Computed values

## Ba4Sb2O (001) in I4mm
r2SCAN results
γ_surf: 0.36 J/m2